crystal & symmetry & functional & remark & cell volume per atom [Å^3/atom] \\
\hline
Ag₂SbGaSe₄ & Fmm2 & DFT-PBEsol & doubtful: it relaxed to a cell whose proportions differ from the given one's by over 8% & 26 \\